First-principles data

[transition-state theory on r²SCAN+rVV10] amorphous SiO2 surface bearing 4.1 OH groups per nm², reaction O-H* + Hf(OtBu)4 → O-Hf(OtBu)3* + tBuOH (Hf(OtBu)4 = tetrakis(tert-butoxo)hafnium) at a full inhibitor layer of acetic acid (bound by AcOH + OH* → C2H3O2* + H2O; 3.4 per nm²), at a gas pressure of 10 Pa, in a 1.45 nm² simulation cell (remark: not checked against measurements; an unconfirmed saddle; one patch of a glass that a learned potential made; the separated products may be too high; the slab has a lower form; with estimated vibrations): log₁₀ of the net reaction rate per surface site (s⁻¹) at 150 °C, side reactions ignored = -0.7, log₁₀ of the net reaction rate per surface site (s⁻¹) at 250 °C, side reactions ignored = -1.7, log₁₀ of the net reaction rate per surface site (s⁻¹) at 350 °C, side reactions ignored = -2.4